DFT results

1. Sr2IrIn8 [P4/mmm]: r²SCAN density of states at the Fermi level 0.40 per eV per atom